Simulation summary

compound; space group; system; theory; remark; result
K4Cu2PSb; Amm2; -; DFT-PBEsol; -; V/N 29 Å^3/atom
Pb2SiC; R3m; at 1 GPa; hybrid DFT (HSE06); -; V/N 21 Å^3/atom
Sb2SnTe4; R-3m, no. 166; -; rev-vdW-DF2; doubtful: the gap is so narrow that the bands may be crossed or inverted; computed lowest direct bandgap 0.068 eV
Ag2HgO4Si; I-4, no. 82; -; DFT (r2SCAN); -; formation energy from the elements -1.2 eV/atom
ordered Sr0.5Ca1.5IrAgN; Fmmm, no. 69; -; PET-MAD-S 1.6 (machine-learned potential); -; V/N 20 Å^3/atom
ordered In0.6Al0.3Ga0.1P; Pm, no. 6; -; hybrid DFT (HSE06); -; "shortest Ga nearest-neighbour distance 2.361 angstrom; first-shell Ga bond distance (max.) 2.447 angstrom"
Ba2OsP2; I4/mmm, no. 139; P = 2 GPa; DFT-PBEsol; -; V/N 28 Å^3/atom
USi2; I41/amd; -; DFT-PBEsol; -; lowest zone-centre optic mode frequency (negative when imaginary) 99.41 1/cm